| crystal | symmetry | system | functional | remark | result | observed |
|---|---|---|---|---|---|---|
| TiO$_{2}$ | P6$_{4}$22 | - | DFT (PBEsol) | doubtful | harmonic average of the effective mass of holes over crystal directions 1.656 m_e | TiO2 (anatase, I41/amd): hole mass = 0.8 m_e (298 K) |
| Sr$_{2}$Cl$_{2}$BrI | R3m | biaxially strained by +3.6% in the (0001) plane, cell otherwise fixed | DFT (PBE) | - | harmonic average of the effective mass of holes over crystal directions 1.803 m_e; strain energy per atom 13.20 meV atom⁻¹; ⟨σ$_{∥}$⟩ (tension positive) 1.611 GPa | - |